| crystal | space group | case | theory | lattice parameter along the a axis [Å] | lattice constant c [Å] | mean distance between the dopant and its 4 nearest neighbours [Å] | relative variation of the volume per atom [%] |
|---|---|---|---|---|---|---|---|
| rhombohedral GaAl5Sb6 | R3 | Hg replacing Ga, on 1 of 4 sublattice sites | DFT (r2SCAN) | 7.545 | 21.57 | 2.777 | 0.599 |